DFT results

We ran r2SCAN+U shifted to the HSE06 gap on trigonal LuFePoO₆ (P-31c, no. 163) and found that its n⊥c (λ = 589 nm) is 2.30 and its RI at 589 nm (along c) is 2.17.
We ran r2SCAN + spin-orbit coupling on triclinic C₂₄H₃₀N₂O₆ (P1, no. 1) and found that its hole-band spin splitting is 0.00 meV and its spin-orbit-induced spin splitting in the conduction band is 0.00 meV.